| Formula | Space group | Case | Method | Remark | net magnetization [μB/atom] | measured |
|---|---|---|---|---|---|---|
| ordered CrI0.5ClBr1.5 | - | 2D sheet | MS2 | - | 0.75 | - |
| CoCu | P-6m2 | (11-20) surface, 4.9 Å film | DFT (PBE) | - | 0.87 | - |
| NiCu3 | #166 | (11-20) slab, 3.7 Å thin film | DFT (PBE) | - | 0.13 | - |
| FeF2 | P42/mnm | (001) surface, 7.1 Å film | DFT (PBE) | not the ground state | 1.33 | - |
| bcc iron | #229 | (110) slab, 6.0 Å thin film | PW91 | - | 2.52 | - |
| rutile vanadium dioxide | #136 | - | DFT (PBE) | - | 0.33 | - |
| L12 Pd3Fe | - | (111) slab, 11.2 Å thin film | LDA (VWN) | doubtful | 1.03 | - |
| Ni4ZnCdO8 | I-4 | - | PBEsol+U | - | 0.29 | - |
| B2 CoFe | #221 | - | AM05 | - | 2.27 | saturation moment per atom 2.35 μB (CsCl type (B2), atomically ordered) |
| B2 CoTi | #221 | - | r2SCAN meta-GGA | - | 0.44 | - |
| PdNi4 | #12 | (100) slab, 7.2 Å thin film | DFT (PBEsol) | - | 0.63 | - |
| CrFe2 | - | (10-10) slab, thickness ≈ 10 Å, indexed as {211} in the underlying cubic cell | WC | - | 1.32 | - |
| Co | Fm-3m | (110) surface, 8.6 Å film | DFT (PBE) | - | 1.69 | - |
| C38-type manganese aluminum germanide | - | (100) slab, 7.7 Å thin film | DFT (PBE) | - | 0.77 | - |
| rock-salt holmium monosulfide | - | - | revPBE | - | 1.74 | - |
| BaCr2As2 | #139 | - | DFT (PBEsol) | not the ground state | 0.73 | - |
| MnPtNi6 | #123 | - | DFT (PBE) | - | 0.88 | - |
| NiBr2 | R-3m | sheet, 4 layers | PBE+D3(BJ) | - | 0.67 | - |
| CeAuSb2 | P4/nmm | (100) surface, 4.4 Å film | DFT (PBEsol) | - | 0.25 | - |
| RhCo | R-3m | (11-20) surface, 3.9 Å film | DFT (PBE) | - | 1.27 | - |
| Ce2BiO2 | #139 | (101) slab, 7.6 Å thin film | DFT (PBEsol) | - | 0.23 | - |
| titanium nitride | #187 | (11-20) slab, 7.2 Å thin film | DFT (PBEsol) | - | 0.10 | - |
| lacunar spinel Mo4GaS8 | #216 | (001) slab, 9.7 Å thin film | DFT (PBEsol) | - | 0.04 | - |
| Ni8Mg3MnSn4 | Pm-3m | - | DFT (PBE) | - | 0.23 | - |